Computed values

Mg2In3MnS8 (space group R-3m) (at 1.5 GPa) was studied in r2SCAN, where its magnetic moment per atom equals 0.29 μB/atom.
C8H28F6N2O4V2 (space group P-1) (at 1 GPa) was studied in rVV10, where its theoretical energy band gap equals 1.48 eV.
Within HISS, Zr3Pt4As4 (space group I-42m) is found to have a cell volume per atom of 20.4 Å^3/atom.
Within HSE06, In2Te (space group Cm, no. 8) (remark: doubtful: it includes the strain energy of another functional's geometry) is found to have a ΔEf of -0.17 eV atom⁻¹. As measured, In2Te (phase not stated) has a formation enthalpy of -19 kcal/mol (298 K).
TaZrSTe3 (space group P3m1, no. 156) was studied in rev-vdW-DF2, where its lowest zone-center optical phonon frequency (negative if imaginary) equals 23.01 cm^-1.
AgCu2Al4 (space group R-3m) was studied in r2SCAN, where its density of electronic states g(E) within roughly 0.2 eV on either side of the Fermi level equals 0.332 states/eV per atom.
Within SevenNet-0+D3(BJ) (machine-learned potential), LiHg2TlSe4 (space group I-42m, no. 121) is found to have a ΔEf of -0.39 eV atom⁻¹.
Within PBEsol, YSc2Pd3 (space group P4/mmm, no. 123) (at p = 5 GPa) is found to have a theoretical energy band gap of 0.00 eV.